Simulation summary

| Crystal | Space group | System | Theory | Result |
|---|---|---|---|---|
| Hf4MoGe3 | No. 15 | - | r²SCAN | DOS near EF (about ±0.4 eV) 0.484 states/eV per atom |
| TaHg3 | Pm-3m | Pb substituting for Hg, 16.7% Pb | r²SCAN | average distance from the dopant site to its 12 nearest neighbors 3.084 angstrom; relative variation of the volume per atom 3.783 % |
| HfTi3V2Ta4C10 | No. 6 | - | r2SCAN+SOC | DOS near EF (about ±0.4 eV) 0.319 states/eV per atom |
| Ir2RhCoAl4 | R-3m | - | PBEsol+DMFT | maximum PM-phase persistent d-shell moment 0.316 μ_B; highest instantaneous on-site magnetic moment of the d electrons 1.371 μ_B |